lanthanum-doped wurtzite Al0.75Sc0.25N (16.7% of cation sites) ((0001) film, equibiaxial strain -3%, one SQS realization (Al28Sc12La8N48), single polarization domain) was studied in PBEsol (remark: not checked against measurements), where its elastic constant C11 equals 208 GPa, its elastic constant C12 equals 134 GPa, its elastic constant C13 equals 112 GPa, its elastic constant C33 equals 249 GPa and its elastic constant C44 equals 43 GPa.
Within ωB97M-V//r2SCAN+rVV10, the reaction O-H* + Ta(NMe2)5 → O-Ta(NMe2)4* + HNMe2 (Ta(NMe2)5 = pentakis(dimethylamido)tantalum) at a full inhibitor layer of bis(dimethylamino)dimethylsilane (bound by SiMe2(NMe2)2 + H* → SiC4H12N* + C2H7N; 0.7 per nm²) on methyl-terminated amorphous SiO2 with residual OH (2.8 Si-CH3 and 1.4 OH per nm²), a model of SiOCH (1.45 nm² surface unit cell) (remark: not checked against measurements; from a constrained structure, not a true saddle; one patch of a glass that a learned potential made; the slab may have a lower form) is found to have a transition-state energy (relative to the separated reactants) of 0.24 eV, an activation barrier (from the adsorbed state) of 1.09 eV and a shift of the transition-state energy by the inhibitor (inhibited less uninhibited surface, each at its best site) of 1.09 eV.
Within r2SCAN+rVV10, OH adsorbed on hydroxylated hexagonal La2O3(0001), with 10.0 OH per nm² (molecularly adsorbed at 0.83 per nm²) (remark: one of several forms of this termination; the surface is metastable, as it has a lower form) is found to have a deformation energy of the surface of 2.02 eV, a deformation energy of the adsorbate of 0.01 eV, an interaction energy of the deformed adsorbate and surface of -3.94 eV, a nonlocal dispersion term of the adsorption energy of -0.13 eV, a zero-point energy change on adsorption of 0.10 eV and a highest harmonic wavenumber of the adsorbate of 3865 cm-1.
wurtzite-structure AlN containing 4.17 at.% lithium and 4.17 at.% vanadium relative to total cations (stress-free, Al44Li2V2N48 SQS supercell, one configuration) was studied in PBEsol (remark: the same calculation in r2SCAN+rVV10 missed its lab check), where its optical permittivity perpendicular to c equals 4.98 and its optical permittivity along c equals 5.32.
Within HSE06//r2SCAN+rVV10, the reaction HBr(g) → HBr(surface, split or whole) on initially bare ZrO2(-111) (monoclinic phase) + 10.5 HBr/nm² adsorbed (surface unit cell of 1.33 nm²) (remark: not checked against measurements; a rebuilt layer, which a real surface needn't reach) is found to have a mean reaction energy (from zero up to this coverage) of -0.75 eV and a mean reaction energy (from 6.8 per nm² up to this coverage) of -0.06 eV.
An I atom (bonded to Hf; one of 3 alike) of intact adsorbed HfI4 on amorphous Al2O3 with 7.2 OH per nm² (coverage 0.90 per nm²) was studied in r2SCAN+rVV10 (remark: one small patch, and a learned potential made the glass; the surface is metastable, as it has a lower form; a bond of the surface opens), where its bond length I-Hf equals 2.80 Å and its height above the adsorbate-free surface's top heavy atom equals 2.9 Å.
Within a collision-limit estimate on CCSD(T)//PBE0-D3(BJ), the gas-phase reaction SnH2Me2 → SnH2Me + Me (remark: not checked against measurements) is found to have a log10 of an upper bound on the high-pressure rate constant in s⁻¹ (200 °C) of -13.6, a log10 of an upper bound on the high-pressure rate constant in s⁻¹ (300 °C) of -8.0 and a log10 of an upper bound on the high-pressure rate constant in s⁻¹ (400 °C) of -4.1.
OH-terminated bixbyite Y2O3(111) with a bridging OH density of 3.1 nm⁻² was studied in r2SCAN on r2SCAN+rVV10 geometries, where its electronic dielectric constant (in the middle of a thin slab, along its normal) equals 3.9.
the dissociation of SiHN(C(CH3)(NCH(CH3)2))(CH(CH3)2)* into SiN(C(CH3)(NCH(CH3)2))(CH(CH3)2)* and H* on Co/Si-terminated CoSi(100) was studied in harmonic transition-state theory on r2SCAN+rVV10//rev-vdW-DF2 (remark: the same calculation in rev-vdW-DF2 missed its lab check on barriers; the slab's lower magnetic state isn't used), where its log10 of the forward rate constant in s⁻¹ (200 °C) equals 9.2, its log10 of the forward rate constant in s⁻¹ (300 °C) equals 9.9, its log10 of the forward rate constant in s⁻¹ (400 °C) equals 10.4 and its log10 of the backward rate constant in s⁻¹ (300 °C, per site at unit coverages) equals 11.1.
Within HSE06, the F_O defect in a-In-Zn-O (In/Zn = 1/3) (O site originally coordinated by three Zn at 1.95, 1.99 and 2.04 Å and one In at 2.08 Å) (remark: a learned potential made the glass; not checked against measurements; one site in one model; may include the glass's own relaxation; the ion has left its site, so it's more like an interstitial near a neutral vacancy) is found to have a transition level below conduction band (+1/-1) of -0.62 eV.
atomic N adsorbed on chlorinated rutile TiO2(110), with 2.6 terminal Cl and 2.6 bridging Cl per nm² (coverage of 0.87 × 10¹⁴ cm⁻²) was studied in r2SCAN+rVV10 (remark: at best metastable, as a reacted form is lower in r2SCAN+rVV10; a bond of the surface opens), where its net Bader charge on the adsorbate equals -0.28 e, its vacuum level shift on adsorption equals -0.09 eV and its magnitude of the adsorbate's Hirshfeld spin moment equals 0.39 μB.
the gas-phase dissociative electron attachment e⁻ + SiF(OSiH3) → Si(OSiH3) + F⁻ was studied in CCSD(T)//ωB97X-D3(BJ) (remark: not checked against measurements), where its thermochemical threshold energy at 0 K equals 3.21 eV.
Within transition-state theory with Eckart tunneling on r2SCAN-D4//ωB97X-D3(BJ), the gas-phase ligand exchange Al(CH3CH(CH3)O)(CH3)2 + SiH2Cl2 → Al(CH3CH(CH3)O)(CH3)Cl + SiH2ClCH3 (remark: not checked against measurements) is found to have a log10 of the rate constant in cm³ molecule⁻¹ s⁻¹ (100 °C, high-pressure limit) of -25.3, a log10 of the rate constant in cm³ molecule⁻¹ s⁻¹ (200 °C, high-pressure limit) of -23.4, a log10 of the rate constant in cm³ molecule⁻¹ s⁻¹ (300 °C, high-pressure limit) of -22.1 and a log10 of the rate constant in cm³ molecule⁻¹ s⁻¹ (400 °C, high-pressure limit) of -21.2.
Within CCSD(T)//ωB97X-D3(BJ), C2H5F → C2H5 + F (gas phase) (parent molecule: fluoroethane) (remark: not checked against measurements) is found to have a bond dissociation energy at 0 K of 4.79 eV.
Within r2SCAN+rVV10, a shorted FeCAP made of (001)-oriented Pca21 Hf0.5Zr0.5O2 and (111)-oriented, titanium-terminated TiN electrodes (8 cation planes thick, ordered alloy, rock-salt TiN strained to fit the film, abrupt single-domain model, polarization counted from cubic fluorite, with 1/6 O removed for each outermost cation at its top interface, polarized away from the top interface, planes counted from the interface that the polarization points away from) (remark: not checked against measurements; the film became distorted at an interface) is found to have a mean cation Bader charge in cation plane 7 of 2.54 e and a mean cation Bader charge in cation plane 8 of 1.96 e.
Within PBEsol, vacancy-compensated Y-doped Pca2₁ ZrO2, Y on 6.25% of cation sites and vacancies on 1.56% of O sites ((111) film, -3% biaxial strain, Zr30Y2O63 SQS cell, single domain, axis 1 = long axis, axis 3 ∥ P (fluorite reference)) (remark: not checked against measurements) is found to have an elastic constant C44 of 72 GPa, an elastic constant C55 of 70 GPa and an elastic constant C66 of 109 GPa.
interstitial H in amorphous In-Ga-O with an In/Ga atomic ratio of 2/1 (simulation cell of 180 atoms, sample ID 4, Fermi level at the conduction band bottom, energies vs. ½H2) was studied in HSE06 (remark: a learned potential made the glass; not checked against measurements), where its formation energy at the most stable site (charge +1) equals -1.18 eV and its formation energy at the most stable site (charge -1, counting only the hydride at -1) equals 0.59 eV.
Within ωB97M-V//ωB97X-D3(BJ), the gas-phase dissociative ionization e⁻ + TiCp(OMe)2 → TiCp(OMe)⁺ + OCH3 + 2 e⁻ (remark: not checked against measurements) is found to have a thermochemical threshold energy at 0 K of 10.28 eV.
a free-standing (100) film of 6 cation layers cut from non-polar orthorhombic (Pbcn) HfO2 (indexed on a 4.9 × 5.7 × 5.2 Å cell, with 1 H2O taken up on each face per 30 Å² cell) was studied in r2SCAN+rVV10 (remark: not checked against measurements), where its mean bond length of O bound to 2 cations (at the surface) equals 1.99 Å, its mean Bader charge of O bound to 2 cations (at the surface) equals -1.25 e, its mean bond length of O bound to 3 cations (at the surface) equals 2.08 Å, its mean Bader charge of O bound to 3 cations (at the surface) equals -1.32 e, its mean bond length of OH bound to 1 cation (at the surface) equals 1.94 Å and its mean Bader charge of OH bound to 1 cation (at the surface) equals -0.66 e.
Within r2SCAN, boron-doped wurtzite GaN (20.8% of cation sites) (cell and ions relaxed to zero stress, one Ga38B10N48 SQS cell, single ferroelectric domain) (remark: the same calculation in r2SCAN+rVV10 missed its lab check; functionals disagree widely) is found to have a piezoelectric constant d33 of 0.7 pm/V and a piezoelectric constant d33,f of a clamped film (along c) of 0.24 pm/V.
Within r2SCAN, H-decorated O vacancy near the interface of amorphous Al2O3 on amorphous InGa3Zn2O8 (in the amorphous Al2O3, 0.7 Å away from interface 1) (remark: one site in one model; the passivant doesn't stay bonded at the defect; this method missed its lab check) is found to have a O-H bond length (charge state +3) of 1.008 Å, a harmonic O-H stretch wavenumber (charge state +3) of 2822 cm-1, an anharmonic O-H stretch wavenumber (charge state +3) of 2343 cm-1, a harmonic O-D stretch wavenumber (charge state +3) of 2054 cm-1 and an anharmonic O-D stretch wavenumber (charge state +3) of 1807 cm-1.
an 8-layer stack of BN in Ab Bc Ca Ab Bc Ca Ab Bc stacking (sites lettered from the bottom, anions in capitals) was studied in LDA (remark: not checked against measurements), where its spacing between the facing atomic planes of layers 7 and 8 (from the bottom) equals 3.228 Å.
Within HSE06 on r2SCAN geometries, an O atom (bonded to 2 In and 1 Ga; 3.98 Å from the defect) at an O vacancy holding two H (charge +2; as one H on metal and a hydroxyl; the missing O was bonded to 2 Ga and 1 Zn; nearest metals Ga at 2.0 Å, Zn at 2.1 Å, Ga at 2.5 Å, Ga at 3.1 Å and In at 3.4 Å) in amorphous InGaZnO4 (remark: such values missed their lab check; a learned potential made the glass) is found to have a quadrupole coupling C_Q of ¹⁷O of 4.21 MHz.
Within PBE0-D3(BJ), the gas-phase reaction ZrCp(OtBu)3 → ZrCp(OH)(OtBu)2 + Me2C=CH2 (remark: not checked against measurements) is found to have a reaction enthalpy at 298 K of 81.0 kJ/mol and a reaction entropy at 298 K and 1 bar of 189 J/(mol K).